First-principles data

compound & system & theory & remark & 0 K thermochemical limit for the reaction [eV] \\
\hline
reaction AlClBr$_{2}$(g) + e⁻ → AlBr$_{2}$⁺(g) + Cl⁻(g) + e⁻ & - & CCSD(T)//ωB97X-D3(BJ) & not checked against measurements & 8.93 \\
the gas-phase dissociative ionization e⁻ + TaMeCl4 → TaMeCl3⁺ + Cl + 2 e⁻ & - & B2GP-PLYP-D3(BJ)//ωB97X-D3(BJ) & not checked against measurements & 10.65 \\
dissociative electron attachment to gas-phase Sn(SiH$_{3}$) giving SiH$_{3}$⁻ and Sn & - & ωB97M-V//ωB97X-D3(BJ) & not checked against measurements; an atom's spin-orbit lowering may be too small & 0.73 \\
the gas-phase ion-pair formation e⁻ + HfF(NH2) → HfF⁺ + NH2⁻ + e⁻ & - & B2GP-PLYP-D3(BJ)//ωB97X-D3(BJ) & not checked against measurements; the spin-orbit correction may lower a closed shell slightly too much & 10.94 \\
O-loss channel forming WCl$_{3}$⁻ in DEA to gaseous WOCl$_{3}$ & - & r2SCAN-D4//ωB97X-D3(BJ) & not checked against measurements & 5.51 \\
the gas-phase dissociative electron attachment e⁻ + GaHCl → GaH⁻ + Cl & - & CCSD(T)//ωB97X-D3(BJ) & not checked against measurements & 2.73 \\
gas-phase reaction e + ScCl$_{2}$(NCO) → ScCl(NCO) + Cl⁺ + 2e & - & r2SCAN-D4//ωB97X-D3(BJ) & not checked against measurements & 18.38 \\
the gas-phase ion-pair formation e⁻ + SnH3(tBu) → SnH2(tBu)⁺ + H⁻ + e⁻ & - & CCSD(T)//ωB97X-D3(BJ) & not checked against measurements & 9.37 \\
ionizing electron–Co(CO)(NO) collision producing Co(NO) + CO⁺ + 2e in the gas phase & - & ωB97M-V//ωB97X-D3(BJ) & not checked against measurements; spin-contaminated; a ground state's spin is unsure; lacks the spin-orbit correction & 15.85 \\
the gas-phase dissociative ionization e⁻ + IrO2F → IrO2 + F⁺ + 2 e⁻ & - & PBE0-D3(BJ)//ωB97X-D3(BJ) & not checked against measurements & 21.44 \\
gas-phase dissociative ionization e⁻ + InMe2(SiH3) → InMe(SiH3) + CH3⁺ + 2 e⁻ & - & ωB97M-V//ωB97X-D3(BJ) & not checked against measurements & 12.43 \\
the gas-phase dissociative electron attachment e⁻ + RhCp(NH3) → Rh(NH3)⁻ + Cp & - & PBE0-D3(BJ)//ωB97X-D3(BJ) & not checked against measurements & 3.05 \\
gas-phase dissociative attachment (e + Sc(SH)$_{2}$ → SH⁻ + Sc(SH)) & - & ωB97M-V//ωB97X-D3(BJ) & not checked against measurements; a ground state's spin is unsure; spin-contaminated & 1.47 \\
Cr–Br bond cleavage on electron attachment to gas-phase CrBr giving Br⁻ and neutral Cr & - & CCSD(T)//ωB97X-D3(BJ) & not checked against measurements & 0.05 \\
I-loss channel forming HfCl$_{2}$⁻ in DEA to gaseous HfCl$_{2}$I & - & ωB97M-V//ωB97X-D3(BJ) & not checked against measurements; includes a large, rough spin-orbit shift & 2.17 \\
gas-phase ion-pair formation e⁻ + GeH2(iBu) → GeH(iBu)⁺ + H⁻ + e⁻ & - & ωB97M-V//ωB97X-D3(BJ) & not checked against measurements & 9.42 \\
the gas-phase dissociative ionization e⁻ + EtNH2 → CH3CHNH2 + H⁺ + 2 e⁻ & parent molecule: ethylamine & B2GP-PLYP-D3(BJ)//ωB97X-D3(BJ) & this method's mean absolute error is over its lab check's limit & 17.35 \\
the gas-phase dissociative ionization e⁻ + Si(nPr)F2 → SiF2 + nPr⁺ (rearranged) + 2 e⁻ & - & B2GP-PLYP-D3(BJ)//ωB97X-D3(BJ) & not checked against measurements & 8.83 \\
dissociative electron attachment to gas-phase Ga(SiH$_{3}$)$_{3}$ producing Ga(SiH$_{3}$)$_{2}$⁻ and SiH$_{3}$ & - & ωB97M-V//ωB97X-D3(BJ) & not checked against measurements & 0.91 \\
the gas-phase dissociative electron attachment e⁻ + SiF2(NH2) → SiF(NH2) + F⁻ & - & PBE0-D3(BJ)//ωB97X-D3(BJ) & not checked against measurements & 1.32 \\
the gas-phase dissociative electron attachment e⁻ + SnH3(tBu) → SnH3 + tBu⁻ & - & ωB97M-V//ωB97X-D3(BJ) & not checked against measurements & 2.62 \\
F-loss channel forming GeF(NH$_{2}$)$_{2}$⁻ in DEA to gaseous GeF$_{2}$(NH$_{2}$)$_{2}$ & - & B2GP-PLYP-D3(BJ)//ωB97X-D3(BJ) & not checked against measurements & 3.46 \\
the gas-phase ion-pair formation e⁻ + SnFCl2 → SnFCl⁺ + Cl⁻ + e⁻ & - & r2SCAN-D4//ωB97X-D3(BJ) & not checked against measurements & 8.62 \\
gas-phase reaction e + RhF$_{2}$Cl → RhF$_{2}$ + Cl⁺ + 2e & - & r2SCAN-D4//ωB97X-D3(BJ) & not checked against measurements & 15.59 \\